Calculated properties

## W-Ru-Ni compound WRu$_{2}$Ni in P4/mmm, no. 123
DFT (PBEsol) results
elastic stiffness constant C$_{13}$: 259.6 GPa
elastic stiffness constant C$_{33}$: 453.6 GPa
elastic stiffness constant C$_{44}$: 216.0 GPa
Poisson's ratio (Hill): 0.276
speed of sound (longitudinal, polycrystalline): 6.202 km/s
shear sound speed (polycrystalline): 3.448 km/s

## RbBa2O6At in R-3
DFT (PBEsol) results
elastic stiffness constant C$_{13}$: 25.55 GPa
elastic stiffness constant C$_{33}$: 82.30 GPa
elastic stiffness constant C$_{44}$: 14.24 GPa
Poisson's ratio (Hill): 0.368
speed of sound (longitudinal, polycrystalline): 3.383 km/s
shear sound speed (polycrystalline): 1.544 km/s

## Sr-Ir-Zn compound SrIr$_{2}$Zn in R$\bar{3}$m, no. 166
DFT (PBEsol) results
elastic stiffness constant C$_{13}$: 10.74 GPa
elastic stiffness constant C$_{33}$: 137.9 GPa
elastic stiffness constant C$_{44}$: 7.29 GPa
bare in-plane plasma frequency ω$_{p}$,ab: 2.969 eV
c-axis Drude plasma frequency: 1.101 eV
mean ρ$_{0}$ × λ over crystal directions: 22.02 10⁻¹⁶ Ω m²

## tungsten silicide (WSi) in P4/nmm, no. 129
DFT (PBEsol) results
elastic stiffness constant C$_{13}$: 177.0 GPa
elastic stiffness constant C$_{33}$: 444.2 GPa
elastic stiffness constant C$_{44}$: 218.4 GPa
Poisson's ratio (Hill): 0.226
speed of sound (longitudinal, polycrystalline): 6.195 km/s
shear sound speed (polycrystalline): 3.686 km/s